Computed values

α-cristobalite SiO₂(101) with 4.9 single Si-OH groups per nm², reaction O-SiMe3* + O3 → O-SiMe2(OOOMe)* (oxidant's insertion; following O-H* + SiMe3(NMe2) → O-SiMe3* + HNMe2; the grafted Si is bonded to one O of the surface), slab model with a 1.63 nm² lateral cell / RPBE//r2SCAN+rVV10 (remark: not checked against measurements) / reactant adsorption energy (negative if bound): 0.12 eV / reaction energy from separated reactants to product: -2.15 eV / reaction energy for the lowest-energy site found, from separated reactants to product: -2.22 eV
Ge(001)-(2×1) with all other surface sites capped by H, reaction SnH3* → SnH* + H2(g) (elimination from an adsorbed fragment; the group's H leaves with one of its own H atoms) at the two atoms of one dimer (Ge-SnH3 and Ge-H), slab model with a 2.56 nm² lateral cell / rev-vdW-DF2//r2SCAN+rVV10 (remark: not checked against measurements; the surface rearranged as it relaxed) / reaction energy including product desorption: 0.32 eV / ΔE_rxn (adsorbed products, before desorption): 0.27 eV / energy of desorption of the gaseous product: 0.05 eV
BN (F-43m), interstitial B, in its lowest form at each charge / HSE06 (remark: not checked against measurements) / isotropic elastic dipole in charge state +3 with the Fermi level at the VBM (positive for lattice expansion): 20.0 eV
Zr(NMe2)4 adsorbed on bare amorphous InGaZnO4, intact molecule, surface coverage 0.86 nm^-2 / rev-vdW-DF2//r2SCAN+rVV10 (remark: not checked against measurements; partly dissociated, with a bond stretched by over 18%; one small patch, and a learned potential made the glass) / adsorbate binding energy E_b (more negative = stronger binding): -3.59 eV
gas-phase dissociative electron attachment e⁻ + ReO3Me → ReO3⁻ + CH3 / r2SCAN-D4//ωB97X-D3(BJ) (remark: not checked against measurements) / E_th (thermochemical, 0 K): 0.16 eV
amorphous In-Ga-Zn oxide (In:Ga:Zn = 1:2:1), O atom (neighbours Ga at 1.88 Å (which has 4 O), Zn at 2.03 Å (4 O), Zn at 2.05 Å (4 O); 3.58 Å from the defect) at an O vacancy (charge +2; the missing O was bonded to 1 In and 2 Ga; nearest metals In at 1.8 Å, Ga at 2.1 Å, Ga at 2.9 Å, Zn at 3.2 Å and Ga at 3.3 Å) / r2SCAN ΔSCF (remark: not checked against measurements; a learned potential made the glass; without the cell's charged background, about 0.2 eV higher per unit of positive charge) / O 1s core-level binding energy shift relative to the O average in the defect-free film: 0.54 eV
scandium-doped bulk GaN in the graphite-like hexagonal phase (sheets held planar, 41.7% total doping on a cation basis, alternating doped and undoped sheets), Ga₂₈Sc₂₀N₄₈ supercell, cell shape and volume relaxed to zero stress / HSE06 on r2SCAN+rVV10 geometries (remark: this method missed its lab check) / calculated band gap (counting any defect levels): 1.8 eV
amorphous In-Ga-Zn oxide (In:Ga:Zn = 5:1:6), In atom (neighbours O at 2.06, 2.12, 2.15, 2.17, 2.17 and 2.27 Å; nearest metal In at 3.11 Å; 3.91 Å from the defect) at an O vacancy (charge +1; the missing O was bonded to 1 In and 3 Zn; nearest metals Zn at 1.8 Å, In at 2.0 Å, Zn at 2.5 Å, Zn at 2.8 Å and Zn at 3.7 Å) / LAK on r2SCAN geometries (remark: not checked against measurements; a learned potential made the glass; it may ionize in a larger cell; the isotropic part lacks core polarization; this form is never the stable one in HSE06) / ¹¹⁵In isotropic hyperfine coupling constant: 31.1 MHz / principal ¹¹⁵In hyperfine coupling constant of least magnitude: 29.2 MHz / principal value of A(¹¹⁵In) with the second-largest magnitude: 29.7 MHz / largest-magnitude eigenvalue of the In-115 hyperfine matrix: 34.5 MHz
gaseous Ga(GeH3)Cl2, name: dichloro(germyl)gallium / r2SCAN-D4//ωB97X-D3(BJ) (remark: not checked against measurements) / vertical ionization potential: 10.08 eV / adiabatic ionization potential: 9.45 eV / VEA: 0.50 eV / EA_adiab: 1.64 eV / VDE (anion): 2.65 eV
magnesium oxide, sulfur atom occupying an oxygen lattice site (SO), 1 × 10²⁰ neutral defects per cubic centimeter / r2SCAN + T-matrix and Boltzmann transport (remark: this method missed its lab check) / phononic thermal conductivity k_ph at 200 K: 64.4 W m⁻¹ K⁻¹ / phononic thermal conductivity k_ph at 400 K: 32.0 W m⁻¹ K⁻¹ / phononic thermal conductivity k_ph at 600 K: 21.1 W m⁻¹ K⁻¹
unmodified molybdenum (110), ordered monolayer of the carboxylic acid C13H23F3O2 (R-COOH → RCOO* + ½ H2, R = 12,12,12-trifluorododecyl), areal density 3.58 nm⁻², 1-molecule supercell / rev-vdW-DF2 (remark: this kind of calculation missed its lab check; such changes were mostly too negative; a carboxylate has bent over, and binds through its carbon too) / coating-induced work function change: 0.01 eV
AbA BcB CaC BcB stacked WS₂ multilayer (layer number N = 4), stacking sequence read from the bottom up, capital letters denote anions / HSE06 on r2SCAN+rVV10 geometries (remark: not checked against measurements) / average electrostatic potential at the atoms of layer 2 relative to those of layer 1 (layers numbered from the bottom): -41.9 mV / average electrostatic potential at the atoms of layer 3 relative to those of layer 2 (layers numbered from the bottom): -48.8 mV / average electrostatic potential at the atoms of layer 4 relative to those of layer 3 (layers numbered from the bottom): 41.4 mV
breaking of the B–F bond in aqueous [B(OH)F₂-F]⁻ by the OH⁻ ion, 3 additional explicit water molecules, 1 M etchant, dissociative pathway / r2SCAN-D4/SMD//B3LYP-D4 (remark: this method missed its lab check; the change with temperature is unreliable; continuum solvation is poor at so high a charge) / base-10 logarithm of the per-bond Eyring rate in s⁻¹ at 80 °C and an etchant concentration of 1 mol L⁻¹: 0.0
amorphous In-Ga-Zn oxide (In:Ga:Zn = 4:1:1), O atom (bonded to 2 In and 1 Zn at 1.92 to 2.06 Å), defect-free, quenched sample 2 / r2SCAN (remark: such values missed their lab check; a learned potential made the glass) / NQCC C_Q for ¹⁷O: 4.59 MHz / asymmetry η_Q of the quadrupole coupling tensor: 0.03
an O vacancy near the interface of orthorhombic HfO2(100) on amorphous SiO2, 0.7 Å into the orthorhombic HfO2 from interface 1, total charge 0, reaction: among the atoms of the O vacancy + H2, a step that breaks O-Si and forms Hf-O and Hf-H / HSE06 (remark: one path at one site in one model; a more direct path may be much lower; a doubtful saddle; no saddle lies above both ends; not checked against measurements) / transition-state energy relative to the isolated neutral site and gas-phase H₂: -0.18 eV
cubic Cu₃Au (Pm3̄m, #221), coherent twin interface on the (111) plane, 3% compressive strain normal to the plane, including the work done against the constant normal stress / PBEsol on r2SCAN geometries (remark: not checked against measurements) / fault energy per unit area: 45.3 mJ/m²
the reaction SiBrCl2* → SiBrCl* + Cl* on Si-terminated NbSi2(10-12) / rev-vdW-DF2 (remark: not checked against measurements) / ΔE of reaction with adsorbates at infinite separation: -0.31 eV
CH₂CO/Ru(101̄1) adsorption system / RPBE//rev-vdW-DF2 (remark: the same calculation in rev-vdW-DF2 missed its lab check) / adsorption energy ΔE_ads (exothermic negative): -1.50 eV / formation energy relative to CH₄(g), H₂O(g) and H₂(g): 2.45 eV
C at the Σ3 (111)[1-10] symmetric tilt grain boundary in bcc W, interstitial, 1.44 solute atoms per nm² / r2SCAN / smallest distance between an carbon atom and any tungsten atom: 2.15 angstrom / Bader charge on the carbon solute: -1.64 e / change in grain boundary normal expansion with respect to the clean boundary: 0.02 angstrom
M-phase (P21/c) HfO₂ (1̄11) film with 6 layers of metal ions and vacuum on both sides, clean surfaces, 1 Mg substituting for Hf and 1 O vacancy per 44 Å² cell, dopants in the subsurface (second) cation layer / r2SCAN+rVV10 (remark: this method missed its lab check) / segregation energy from the film's middle (negative if favorable): -0.312 eV per Mg
adsorbate-free AlN(101̄0), reaction Mg (adatom) + Al (top layer) → Mg (top layer) + Al (adatom) (an adatom's exchange into the top layer), slab model with a 1.23 nm² lateral cell / rev-vdW-DF2//r2SCAN+rVV10 (remark: not checked against measurements) / E_a from an intermediate: 1.63 eV / reverse activation barrier E_a(rev): 1.15 eV
Y-doped wurtzite Zn₀.₆₇Mg₀.₃₃O with Y on 8.33% of cation sites and charge-compensating vacancies on 4.17% of cation sites, no applied stress, one SQS realization with cell contents Zn₂₆Mg₁₆Y₄O₄₈ / r2SCAN+rVV10 / effective coordination number around O: 3.8 / average bond length of O: 1.981 angstrom
Pca2_1 Hf₀.₅Zr₀.₅O₂ (011) slab in vacuum (8 cation layers), spontaneous polarization along c, Hf/Zr/Hf/Zr plane sequence, 1 OH⁻/37 Å² added to the + face, 1 H⁺/37 Å² to the − face / r2SCAN+rVV10 (remark: not checked against measurements) / avg. cation Bader charge, cation layer no. 1 from positive polar face: 2.62 e / avg. cation Bader charge, cation layer no. 2 from positive polar face: 2.65 e / avg. cation Bader charge, cation layer no. 3 from positive polar face: 2.66 e / avg. cation Bader charge, cation layer no. 4 from positive polar face: 2.67 e / avg. cation Bader charge, cation layer no. 5 from positive polar face: 2.67 e / avg. cation Bader charge, cation layer no. 6 from positive polar face: 2.67 e
adsorbed layer of I atoms on Al-terminated Ni₂Al₃(101̄1), slab area 1.21 × 10⁻¹⁴ cm² per cell / harmonic free energies on rev-vdW-DF2 (remark: not checked against measurements; rough, and ignores reactions; a lower bound, as no denser layer was counted) / thermodynamic equilibrium coverage (T = 200 °C, p = 10 Pa I2): 7.4 per nm² / thermodynamic equilibrium coverage (T = 300 °C, p = 10 Pa I2): 7.4 per nm² / thermodynamic equilibrium coverage (T = 400 °C, p = 10 Pa I2): 7.4 per nm²
Cu_Al at the Σ5(310)[001] STGB in NiAl (CsCl structure), number of solute atoms per unit GB area = 3.86 nm⁻² / LAK + Landauer transport (remark: the same calculation in r2SCAN missed its lab check on pure metals' clean boundaries; may not be converged) / added area-specific resistance vs. the undoped boundary: -0.037 fΩ m² / Sharvin-corrected specific resistance: 0.558 fΩ m² / average reflection probability R: 35.8 % / Landauer–Büttiker conductance per unit area: 0.6409 ×10¹⁵ S/m²
amorphous InGaZnO_x (In/Ga/Zn molar ratio 3/2/1), In atom (bonded to 5 O; 3.58 Å from the defect) at an O vacancy holding two H (charge 0; as two H on metals; the missing O was bonded to 2 In, 1 Ga and 1 Zn; nearest metals Zn at 1.9 Å, Ga at 2.1 Å, In at 2.5 Å, In at 3.1 Å and In at 3.6 Å) / r2SCAN (remark: not checked against measurements; a learned potential made the glass; with the core hole its sign may differ) / ΔE_B(In 1s, initial state) with respect to the pristine-film In average: 0.08 eV / initial-state chemical shift of the In 1s XPS binding energy from the same atom's defect-free value: -0.03 eV
H_Se in free-standing monolayer 1T-PtSe₂ / rev-vdW-DF2 (remark: such values missed their lab check) / charge-state transition level (0/+) referenced to the VBM: 0.31 eV / charge-state transition level (0/+) under the CBM: 1.00 eV / (+1/0) transition level referenced to vacuum: -5.56 eV / charge-state transition level (-/0) referenced to the VBM: 1.24 eV / charge-state transition level (-/0) under the CBM: 0.07 eV / (0/-1) transition level referenced to vacuum: -4.62 eV
an isolated pair of neutral O and In atoms, lowest electronic state found, head-on collision, by centre-of-mass energy / scalar-relativistic ωB97M-V (remark: not checked against measurements) / distance of closest approach at 1 eV: 1.486 angstrom / distance of closest approach at 3 eV: 1.431 angstrom / distance of closest approach at 10 eV: 1.309 angstrom / distance of closest approach at 30 eV: 1.136 angstrom / distance of closest approach at 100 eV: 0.892 angstrom / distance of closest approach at 300 eV: 0.671 angstrom
silicon, hydrogen–carbon defect pair (Hᵢ–Cᵢ), charge -1, C1 symmetry, local vibrational mode: the highest of 6, mainly a stretch of C-H / r2SCAN / Δω_harm (H→D at the defect): -781.1 cm⁻¹ / ν(H)/ν(D) (harmonic, H → D at the defect): 1.364 / harmonic vibrational frequency shift on substituting ¹³C for the defect's ¹²C: -8.2 cm⁻¹
gaseous ZrOBr, name: bromooxozirconium / B2GP-PLYP-D3(BJ)//ωB97X-D3(BJ) (remark: not checked against measurements; spin-contaminated) / VEA: 1.40 eV
vacuum-separated ZrO₂ (101) slab containing 6 cation planes and constructed from the tetragonal structure (space group P42/nmc), indexed on a 3.6 × 3.6 × 5.2 Å cell, 1×2 cell, bare, doped with 2 Y for Zr and 1 O vacancy per 91 Å² cell, dopants in the second cation layer / r2SCAN on r2SCAN+rVV10 geometries (remark: not checked against measurements) / solution energy relative to bixbyite Y₂O₃ and monoclinic ZrO₂: -0.565 eV per Y / dopant-induced shift in the vacuum-level step ΔE_vac (dopant side minus far side): -0.54 eV
the gas-phase dissociative ionization e⁻ + MoS3 → MoS2⁺ + S + 2 e⁻ / ωB97M-V//ωB97X-D3(BJ) (remark: not checked against measurements; the double hybrid and the other functionals disagree) / E_th (thermochemical, 0 K): 12.10 eV